Computed values

Cs2CdTiO4 in I-4, No. 82 was studied in LDA, where its volume equals 19.2 Å3/atom.